Simulation summary

| compound | system | theory | remark | quadrupole coupling C_Q of ¹⁷O [MHz] | field-gradient asymmetry η |
|---|---|---|---|---|---|
| low-density amorphous InGaZnO4 (5.24 g/cm³) | O atom (bonded to 1 In and 2 Zn; 3.67 Å from the defect) at interstitial H (charge +1; as a hydroxyl; nearest metals Zn at 2.4 Å, Zn at 2.5 Å, In at 2.7 Å, Ga at 3.5 Å and In at 3.6 Å) | r2SCAN meta-GGA | such values missed their lab check; a learned potential made the glass | 4.39 | 0.08 |